Calculated properties

| Compound | Symmetry | Method | Remark | Linear electrooptic coefficient r41 (electronic only) [pm/V] | Linear electrooptic coefficient r52 (electronic only) [pm/V] | Linear electrooptic coefficient r63 (electronic only) [pm/V] |
|---|---|---|---|---|---|---|
| TlSrVO4 (thallium strontium vanadium oxide) | P212121 | r2SCAN | signs depend on the cell's orientation | -0.03 | -0.03 | -0.03 |